Task: estimate the rev-vdW-DF2//r2SCAN+rVV10 result for the reaction Hf(NEtMe)4 → HfC12H32N4(H)* (in which the surface's O-H bond parts, with what it took from the surface in brackets; Hf(NEtMe)4 = tetrakis(ethylmethylamido)hafnium) on a-HfO$_{2}$ with an OH site density of 6.7 sites/nm² (1.19 nm² cell) (remark: r2SCAN+rVV10 missed its lab check on barriers; one patch of a glass that a learned potential made).
Answer: apparent barrier (transition state vs. separated reactants) -1.23 eV